First-principles data

reaction Ru(dmpd)* + O* → Ru(CH3C(CH2)CHC(CH2)CH2)* + OH* on Ru(10-15), dmpd: 2,4-dimethylpentadienyl by RPBE//rev-vdW-DF2 => energy barrier measured from the isolated adsorbed reactants 1.82 eV
IrF4 adsorbed on Ir(111) by optB88-vdW//rev-vdW-DF2 (remark: the same calculation in rev-vdW-DF2 missed its lab check) => E_ads (negative if bound) -2.75 eV, E_f [reference phases: Ir(s), HF(g), H₂(g)] 1.69 eV